With r2SCAN meta-GGA, we obtain for an excess sulfur atom in a-Ti$_{35}$Al$_{15}$N$_{50}$ (one cell, ground-state site, nearby Ti at 2.32, 2.43, 2.52 and 2.55 Å) (remark: a most stable site has a host atom moved to another place, and a lower one may have been missed; a learned potential made the glass) a Bader charge of S of -1.19 e, a rough partial volume of S of 8.6 Å³, a change in the cell's magnetic moment on adding S of 1.27 μB and a largest displacement of a host atom (one of N) of 2.94 Å.
Calculations on Lu on Hf's site next to W on Hf's site in monoclinic HfO2 [P21/c] (charge 0, spin 1/2, about C1 symmetry) with r²SCAN on HSE06 geometries yield a net spin on all the Hf atoms of 0.04 electrons, a net spin on all the Lu atoms of 0.00 electrons, a net spin on all the O atoms of 0.22 electrons and a net spin on all the W atoms of 0.74 electrons.
Calculations on an O atom (neighbours In at 2.03 Å (which has 6 O), In at 2.04 Å (5 O), In at 2.10 Å (5 O)) in a-InZnO (In:Zn = 5:1) (quenched sample no. 3, free of defects, convolved with a 1 eV broadening function, energies calibrated on the observed peak of ZnO) with r²SCAN with half a core hole (remark: not checked against measurements; a learned potential made the glass) yield a peak cross-section of the O K-edge absorption (1st of 3 peaks) of 1.09 Mb, a peak cross-section of the O K-edge absorption (2nd of 3 peaks) of 1.13 Mb and a peak cross-section of the O K-edge absorption (3rd of 3 peaks) of 0.45 Mb.
Calculations on bismuth incorporated on the germanium sublattice (Bi$_{Ge}$) in cristobalite-like GeSe$_2$ [#122] with r²SCAN+rVV10 with HSE06 band edges (remark: this method missed its lab check) yield a highest stable charge of 1 e and a lowest stable charge of -1 e.
Calculations on W on Al's site in wurtzite AlN [P63mc] (charge +2, spin 1/2, about Cs symmetry) with PBEsol on HSE06 geometries yield a net spin on all the Al atoms of 0.11 electrons, a net spin on all the N atoms of 0.25 electrons and a net spin on all the W atoms of 0.64 electrons.
Calculations on iridium incorporated on the indium sublattice (Ir$_{In}$) in bixbyite In$_2$O$_3$ [#206] (6-fold O-coordinated In site, mean distance 2.18 Å, total magnetic moment 2 μB for q = +2 and 1 μB for q = +1) with HISS (remark: the host also self-traps holes; such barriers missed their lab check, and real ones can be far lower) yield a Marcus capture barrier (hole capture at charge +1) of 0.09 eV.
Calculations on hafnium incorporated on the yttrium sublattice (Hf$_{Y}$) in C-type Y$_2$O$_3$ (Y site with 6 O ligands, mean bond length 2.28 Å, net spin moment 1 μB when the charge is 0 and 0 μB when it is -1, metastable geometry at charge -1) with r2SCAN meta-GGA (remark: a lower electronic state was found; one charge would lose its carrier to a band; such energies were too low in their lab check) yield a vertical photoionization energy (electron release from charge -1) of 0.60 eV.
Calculations on wurtzite AlN with 16.7% Zn and 16.7% Ti on the cation sublattice ((0001) epitaxial film, -2% biaxial strain, alloy modeled by one Al$_{32}$Zn$_8$Ti$_8$N$_{48}$ SQS, polarization reversal of 48 formula units along the lowest path found without constraints) with GGA-PBEsol (remark: not checked against measurements) yield a switching barrier of 90.0 meV per formula unit.